Calculated properties

Q: What does vdW-DF-C09 give for a (111) slab of Cu3Au-type Pt3Cd (11.5 Å film)?
A: The work function is 5.07 eV.

Q: What does DFT (r2SCAN) give for a (110) slab of tetragonal ZrTi2N2O (I4mm) (6.6 Å film)?
A: The work function is 2.19 eV.